Simulation summary

[DFT (r2SCAN)] amorphous phase of In-Ga-Zn-O with 1:3:6 cation stoichiometry, interstitial H (charge -1) (remark: not checked against measurements; a learned potential made the glass; with the core hole its sign may differ; some sites include a lasting rearrangement of the glass; most sites probably have a lower form): scatter (1σ) of the initial-state O 1s binding-energy shift (among 32 sites, each averaged over the O within 4 Å of the defect, relative to the same atoms without it) = 0.10 eV